First-principles data

When Ba7Ir6O19 in C2/m is calculated with r2SCAN, the 1/α at 30.4 nm (TDDFT) is 17.3 nm, the 1/α at 58.4 nm (TDDFT) is 5.1 nm, the R(30.4 nm) from TDDFT is 1.74 % and the R(58.4 nm) from TDDFT is 15.1 %.
We ran r2SCAN on Fe8Si in #139 and found that its 1/α at 30.4 nm (TDDFT) is 21.8 nm, its 1/α at 58.4 nm (TDDFT) is 9.0 nm, its R(30.4 nm) from TDDFT is 0.62 % and its R(58.4 nm) from TDDFT is 12.5 %.
We ran r2SCAN on NbO(AsO4) in #85 and found that its 1/α at 30.4 nm (TDDFT) is 12.5 nm, its 1/α at 58.4 nm (TDDFT) is 8.3 nm, its R(30.4 nm) from TDDFT is 1.2 % and its R(58.4 nm) from TDDFT is 9 %.
When rock-salt radium selenide is calculated with r2SCAN, the 1/α at 30.4 nm (TDDFT) is 97.2 nm, the 1/α at 58.4 nm (TDDFT) is 9.4 nm, the R(30.4 nm) from TDDFT is 0.18 % and the R(58.4 nm) from TDDFT is 10.8 %.
When MgPt5As in #123 is calculated with r2SCAN, the 1/α at 30.4 nm (TDDFT) is 12.1 nm, the 1/α at 58.4 nm (TDDFT) is 6.2 nm, the R(30.4 nm) from TDDFT is 1.64 % and the R(58.4 nm) from TDDFT is 16.9 %.
We ran r2SCAN on NaCrP2S6 in #14 and found that its 1/α at 30.4 nm (TDDFT) is 149.1 nm, its 1/α at 58.4 nm (TDDFT) is 16.2 nm, its R(30.4 nm) from TDDFT is 0.16 % and its R(58.4 nm) from TDDFT is 9.4 %.
When Mn3Al2Ge in Cmmm is calculated with r2SCAN, the 1/α at 30.4 nm (TDDFT) is 38.7 nm, the 1/α at 58.4 nm (TDDFT) is 19.7 nm, the R(30.4 nm) from TDDFT is 0.20 % and the R(58.4 nm) from TDDFT is 8.1 %.
We ran r2SCAN on Cu2InBS4 in #82 and found that its 1/α at 30.4 nm (TDDFT) is 43.5 nm, its 1/α at 58.4 nm (TDDFT) is 13.2 nm, its R(30.4 nm) from TDDFT is 0.27 % and its R(58.4 nm) from TDDFT is 9.3 %.
We ran r2SCAN on RhAl5 in #140 and found that its 1/α at 30.4 nm (TDDFT) is 59.0 nm, its 1/α at 58.4 nm (TDDFT) is 44.7 nm, its R(30.4 nm) from TDDFT is 0.22 % and its R(58.4 nm) from TDDFT is 4 %.
We ran r2SCAN on VMoAs2 in Pmc21 and found that its 1/α at 30.4 nm (TDDFT) is 19.8 nm, its 1/α at 58.4 nm (TDDFT) is 12.4 nm, its R(30.4 nm) from TDDFT is 0.37 % and its R(58.4 nm) from TDDFT is 27.1 %.
When MnAl2O4 (manganese aluminate) in #74 is calculated with r2SCAN, the 1/α at 30.4 nm (TDDFT) is 17.8 nm, the 1/α at 58.4 nm (TDDFT) is 6.0 nm, the R(30.4 nm) from TDDFT is 1.25 % and the R(58.4 nm) from TDDFT is 21.2 %.
We ran r2SCAN on lacunar spinel AlV4S8 in #216 and found that its 1/α at 30.4 nm (TDDFT) is 102.8 nm, its 1/α at 58.4 nm (TDDFT) is 10.2 nm, its R(30.4 nm) from TDDFT is 0.14 % and its R(58.4 nm) from TDDFT is 25.7 %.
We ran r2SCAN on D019 Fe3Sn in #194 and found that its 1/α at 30.4 nm (TDDFT) is 17.5 nm, its 1/α at 58.4 nm (TDDFT) is 13.5 nm, its R(30.4 nm) from TDDFT is 0.59 % and its R(58.4 nm) from TDDFT is 6.3 %.
We ran r2SCAN on CaV4S8 in #216 and found that its 1/α at 30.4 nm (TDDFT) is 48.0 nm, its 1/α at 58.4 nm (TDDFT) is 12.1 nm, its R(30.4 nm) from TDDFT is 0.26 % and its R(58.4 nm) from TDDFT is 14.9 %.
We ran r2SCAN on Au4Al3 in #139 and found that its 1/α at 30.4 nm (TDDFT) is 13.8 nm, its 1/α at 58.4 nm (TDDFT) is 11.5 nm, its R(30.4 nm) from TDDFT is 1.04 % and its R(58.4 nm) from TDDFT is 6.8 %.
We ran r2SCAN on GaCr4Se8 in #216 and found that its 1/α at 30.4 nm (TDDFT) is 122.9 nm, its 1/α at 58.4 nm (TDDFT) is 17.5 nm, its R(30.4 nm) from TDDFT is 0.13 %, its R(58.4 nm) from TDDFT is 9.1 % and its ratio of the absorption depth at 30.4 nm to that at 58.4 nm is 7.0.